Simulation summary

r2SCAN+rVV10 predicts that C5H7ClN2NiO4 (Pna21) has an elastic constant (C11) of 59.0 GPa, an elastic constant (C12) of 12.3 GPa, an elastic constant (C13) of 14.9 GPa, an elastic constant (C22) of 91.5 GPa, an elastic constant (C23) of 34.0 GPa and an elastic constant (C33) of 24.7 GPa.